{"formula": "Bi2InSbS6", "sg": "Cm", "xc": "PBE+D3(BJ)", "remark": "doubtful: the cell and its end members may not have kept one structure", "mixing energy relative to BiSbS3 and BiInS3 in the Cm structure [meV/atom]": -11.71}